Nb6AlGa (space group Pm-3, no. 200) / BLYP / average DOS within approximately ±0.2 eV of the Fermi level 1.402 states/eV per atom
Cs3AgO (space group P63/mmc, no. 194) / SevenNet-0+D3(BJ) (machine-learned potential) / V/N 36.8 Å^3/atom
CaInO6I (space group P312) / GGA-PBEsol / enthalpy of formation -1.46 eV/atom
ScZrAl (space group P4/nmm) / GGA-PBEsol / average DOS within approximately ±0.2 eV of the Fermi level 0.783 states/eV per atom / G_VRH 46.57 GPa / E_VRH 118.6 GPa / C11 144.6 GPa / C12 38.98 GPa / C13 74.24 GPa